Calculated properties

DFT-PBE run on defect chalcopyrite ZnGa2Te4 finished: highest zone-centre vibration of the computed cell = 203.3 cm⁻¹